Calculated properties

Formula	Space group	Method	Stiffness matrix element C13 [GPa]	Stiffness matrix element C33 [GPa]	Stiffness matrix element C44 [GPa]
Mg2SnSiN4	#82	PBEsol	131.2	185.5	124.3